At the r²SCAN level, orthorhombic PuCu2 intermetallic (space group Imma) shows a density of states at the Fermi energy including spin-orbit interaction of 0.84 per eV per atom.
According to HSE, monoclinic manganese iron selenide (MnFe2Se4) (space group C2/m) has a theoretical smallest valence-to-conduction band separation at the same k-point of 0.65 eV.
According to r2SCAN+U shifted to the HSE06 gap, monoclinic rubidium iron oxide (Rb8Fe2O7) (space group P21/c) has a threshold energy for direct absorption of 1 per micrometer of 3.03 eV, a theoretical absorption onset energy minus bandgap of 0.13 eV, a threshold energy for direct absorption of 10 per micrometer of 4.40 eV, a direct contribution to the absorption coefficient at 589 nm of 0.00 per μm and a η_max of an ideal 0.5 μm thick solar cell (direct transitions only) of 4.0 %.
According to r²SCAN, orthorhombic strontium rhodium arsenide (Sr2Rh5As4) (space group Fmmm) has an abs(CQ) for As of 77.3 MHz and a maximum arsenic nuclear quadrupole resonance (NQR) frequency of 39.7 MHz.
According to r²SCAN, Pt3Sb2 (space group P-3m1) has a R(450 nm) of 53 %, a R(550 nm) of 56 %, a R(633 nm) of 62 % and a R(650 nm) of 63 %.
According to r²SCAN, hexagonal YbHg2 intermetallic (space group P6/mmm) has a theoretical band gap of 0.00 eV.
At the r²SCAN level, orthorhombic Rh4PtGa intermetallic (space group Cmmm) shows a hyperbolic window width of 0.00 eV and an average interband ε₂ between 800 and 2500 nm of 82.
According to r2SCAN+rVV10, monoclinic sodium silver tin fluoride (NaAg2SnF8) (space group P2/m) has a ΘCW of 237 K.